Simulation summary

When the reaction ZnCl2* + TMEDA(g) → ZnCl2(TMEDA)* (TMEDA = tetramethylethylenediamine) at a top Zn atom (originally bonded to 3 O) on bare wurtzite ZnO(10-10) (1.34 nm² cell) is calculated with rev-vdW-DF2//r2SCAN+rVV10 (remark: not checked against measurements; a state may be metastable), the reaction energy of the ligand's uptake is -1.70 eV.
We ran HISS on a Nb$_\text{i}$ center in c-Si (net spin 2 μB at charge +1 and 1 μB at charge 0) (remark: such barriers missed their lab check, and real ones can be far lower) and found that its Marcus capture barrier (electron capture at charge +1) is 0.64 eV and its Marcus capture barrier (hole capture at charge 0) is 1.59 eV.
When the etch step (*O)3SiF + HF(g) → (*O)2SiF2 + *OH (HF breaking the Si-O back bond, with a neighbouring group of the surface as the proton's relay) on non-crystalline SiO$_{2}$ with free OH at an areal density of 1.4 nm⁻² (at the Si that starts bonded to F at 1.58, O at 1.63, O at 1.63 and O at 1.65 Å, whose 1.63 Å bond breaks, 1.45 nm² cell) is calculated with transition-state theory on r2SCAN+rVV10 (remark: this method missed its lab check on barriers; one patch of a glass that a learned potential made; one site of one small amorphous model; other bonds change too; the surface is metastable, as it has a lower form), the log10 of the rate of crossing the barrier in s⁻¹ (from the gas at 1 Torr, per free site, 25 °C) is -14.6, the log10 of the rate of crossing the barrier in s⁻¹ (from the gas at 1 Torr, per free site, 250 °C) is -6.9, the log10 of the rate of crossing the barrier in s⁻¹ (from the gas at 1 Torr, per free site, 600 °C) is -2.8, the log10 of the rate constant of crossing the barrier in s⁻¹ (from the adsorbed state, 25 °C) is -12.5, the log10 of the rate constant of crossing the barrier in s⁻¹ (from the adsorbed state, 250 °C) is -1.8 and the log10 of the rate constant of crossing the barrier in s⁻¹ (from the adsorbed state, 600 °C) is 3.9.
When Au on Ni's site in MnP-type NiSi (space group Pnma) is calculated with DFT-PBEsol (remark: not checked against measurements), the relaxation volume is 9.4 Å³, the slope of the formation energy with tensile biaxial strain in the (001) plane is -133 meV/% and the slope of the formation energy with tensile strain under uniaxial stress along [100] is -35 meV/%.